Simulation summary

We ran r2SCAN on monoclinic protonated hexatitanate [C2/m] and found that its vib. free energy (600 K) is 3 meV per atom. When orthorhombic YMgInS4 [Imma] is calculated with r2SCAN, the vib. free energy (298 K) is -8 meV per atom. We ran r²SCAN+rVV10 on monoclinic BiMnIn2S6 [P21/m] and found that its vib. free energy (50 K) is 34 meV per atom, its vib. free energy (100 K) is 30 meV per atom, its vib. free energy (200 K) is 10 meV per atom, its vib. free energy (298 K) is -19 meV per atom, its vib. free energy (600 K) is -152 meV per atom and its vib. free energy (1000 K) is -387 meV per atom.